Computed values

Formula	Case	Theory	Remark	Rice-Wang change in the work of separation per solute atom (negative if embrittling) (solute on the CoSi2 fracture surface) [eV]
Sn substituting for Co at the coincidence interface of Si-terminated CoSi2(111) with β-Si3N4(0001)	one solute atom per 0.49 nm², matched at 4:1 surface cells, rotated by 0°, Si3N4 strained by -1.2% and -1.2%	PBEsol	the same calculation in r2SCAN missed its lab check; an idealized interface, with no sites tried inside the Si3N4; depends on the coverage, as the cell is narrow; the fracture surfaces are metastable	-1.18